CF3 adsorbed on Ru(0001) precovered with 1 ML H in fcc hollows, coverage 0.99 per nm², intact | vdW-DF2 (remark: at best metastable, as a reacted form is lower in r2SCAN+rVV10) | shortest interfacial C-Ru bond, adsorbate C to substrate Ru: 2.18 Å